Compound  Space group  System  Theory  Remark  HSE06 limiting driving force for water splitting at pH 7 on the most stable surface [eV]
(100) BaSrGaSbO6 surface  No. 216  against: water  band alignment (HSE06, as a correction to r²SCAN+rVV10)  from the mean of two faces 2.4 eV apart; about 1.6 eV less on a face of like energy  0.57